bixbyite In2O3 [Ia-3, #206], Ti–vacancy complex (Ti_In–Va_In), at In sites with 6 O neighbors (average 2.18 Å) and 6 O neighbors (average 2.19 Å), spin moment 1 μB in the +1 charge state and 0 μB in the 0 charge state; r²SCAN (remark: one charge is never the lowest (negative U); a lower electronic state was found; such values missed their lab check); relaxation energy in charge state +1, from the equilibrium geometry of charge state 0: 0.99 eV; Huang–Rhys S of the final charge state +1 after a vertical transition at the geometry of charge state 0: 30; effective vibrational quantum ħΩ at charge +1 along the generalized coordinate Q between charge states +1 and 0: 29 meV; relaxation energy in charge state 0, from the equilibrium geometry of charge state +1: 1.24 eV; Huang–Rhys S of the final charge state 0 after a vertical transition at the geometry of charge state +1: 39; effective vibrational quantum ħΩ at charge 0 along the generalized coordinate Q between charge states +1 and 0: 28 meV
aqueous-phase Si–N bond breaking by HCl in silicon nitride modeled by the Si(NH2)2F-NHSiH3 cluster, associative reaction path, 1 M etchant as a preformed complex, 3 added explicit waters; DLPNO-CCSD(T)/CBS//B3LYP-D4 plus ωB97M-V/SMD solvation (remark: this method missed its lab check; probably overstates the barrier, as another protonated group would leave first; another of the molecules may react from a side branch more easily; ωB97M-V's Si-N barriers are far below those from measured etch rates); maximum Gibbs energy rise from the reactants or any minimum to a later transition state at 25 °C: 77.5 kJ/mol; log10(k_Eyring/s⁻¹) per bond at 25 °C with 1 mol/L pre-associated etchant: -0.8
β-Si3N4(0001) with 6.0 NH2/nm² and 6.0 NH/nm², band of the bend of CH bonded to two C and Ru (mixed with the C-C stretch of CH2 bonded to two C; the 7th highest in wavenumber of 7 such; 3 modes per cell) at the reacting site after the step Ru(chd)(CO)3 → Ru(chd)(CO)2* + CO (chd = 1,3-cyclohexadiene), cell area 1.5 nm²; r²SCAN+rVV10 (remark: not checked against measurements; the product may have lower forms); infrared band strength per cell for out-of-plane polarisation: 4.5 km/mol
the reaction HCOOH* → HCOO* + H* on Rh(111) precovered with 1.9 acac per nm², 1.57 nm² cell, acac: acetylacetonate; RPBE//rev-vdW-DF2 (remark: not checked against measurements); reaction energy relative to isolated adsorbed species, without coadsorbate interactions: -0.25 eV
reaction Ir(hfac)(a) + H(a) → Ir(a) + Hhfac(a) on Ir(100), Hhfac: hexafluoroacetylacetone (enol), hfac: hexafluoroacetylacetonate; harmonic transition-state theory on optB88-vdW//rev-vdW-DF2 (remark: the same calculation in rev-vdW-DF2 missed its lab check on barriers; only an estimate, as no saddle converged); lg(k_f/s⁻¹) at 200 °C, site-normalised, unit coverages: 1.9; lg(k_f/s⁻¹) at 300 °C, site-normalised, unit coverages: 4.0; lg(k_f/s⁻¹) at 400 °C, site-normalised, unit coverages: 5.5; log10 of the backward rate constant in site⁻¹ s⁻¹ at 300 °C and unit coverages: 4.6
cubic MgAl2O4 [Fd-3m, #227], spinel structure, tensile strain along [111], other stress components free to relax; r²SCAN (remark: on a k-mesh that may miss the band edges); calculated bandgap under a tensile strain of 12.5%: 4.57 eV; calculated bandgap under a tensile strain of 15%: 4.21 eV; calculated bandgap under a tensile strain of 17.5%: 3.88 eV; calculated bandgap under a tensile strain of 20%: 3.59 eV; calculated bandgap under a tensile strain of 22.5%: 3.30 eV; calculated bandgap under a tensile strain of 25%: 3.04 eV
Ti-site Mo at the coherently matched interface of TiSi2(001) (C54 structure) with SiO2(0001) (α-quartz, O termination), 1 solute per 0.59 nm², 1:1 surface-cell coincidence, twist 0.1°, SiO2 strain -2.9% and -3.4%, axes set so that a < b < c; PBEsol (remark: the same calculation in r2SCAN missed its lab check; an idealized interface, with no sites tried inside the SiO2; the conductor would break within itself first; the fracture surfaces are metastable; the bare oxygen-rich face may have a lower form); Rice-Wang change in cleavage work per impurity atom (negative when embrittling), impurity left on the TiSi2 side of the cleaved interface: -0.18 eV
α-Al2O3 [R-3c, #167], Ni at the Al position (Ni_Al), charge 0, spin 1/2, about C1 symmetry, nucleus: O with 3 Al at 1.85 to 1.96 Å and 1 Ni at 1.98 Å, 1.98 Å from the atom with the most spin; r²SCAN on HSE06 geometries; ¹⁷O quadrupolar coupling constant C_Q: 2.53 MHz; spin-up minus spin-down electron count in the atom's Voronoi cell: 0.046 electrons
the reaction CH3CH2OH* → CH3CHOH* + H* on Mo(110) precovered with 1.7 PhEt per nm², 1.75 nm² cell, PhEt: ethylbenzene; rev-vdW-DF2 (remark: the search may have missed a lower arrangement of the layer); r(C···H) of the scissile bond in the transition structure: 1.50 Å; imaginary frequency of the transition state (magnitude, rigid slab): 1064 cm^-1; q_ads(TS), net Bader charge: -0.44 e; ΔZPE‡ (forward): -0.18 eV
wurtzite GaN, Fe–Mg complex (Fe_Ga–Mg_Ga), charge 0, Cs symmetry, local vibrational mode: the 2nd highest of 3, in a phonon gap; RPBE at r²SCAN's lattice (remark: its lab check passed, but had no case like this); harmonic wavenumber ν̃: 364 cm^-1
otherwise clean Ge(001)-(2×1) surface, reaction BCl* → B* + Cl* (decomposition of an adsorbed fragment; the group's Cl moves to a surface Ge atom that is bonded to its site) bridging neighbouring atoms of two dimers in one row (Ge and Ge), 2.56 nm² surface cell; transition-state theory on RPBE//r²SCAN+rVV10 (remark: r2SCAN+rVV10 missed its lab check on barriers; the reference surface relaxed to a lower form; the surface rearranged as it relaxed); log10 of the rate constant in s⁻¹ at 300 °C: 0.5; log10 of the rate constant in s⁻¹ at 400 °C: 2.3; log10 of the rate constant in s⁻¹ at 500 °C: 3.7
gas-phase silyl group transfer between NbCl5 and Si2Cl6 producing Nb(SiCl3)Cl4 and SiCl4; ωB97M-V//ωB97X-D3(BJ) (remark: not checked against measurements); 298 K activation enthalpy for the singlet channel measured from the separated-reactant asymptote: 164.4 kJ/mol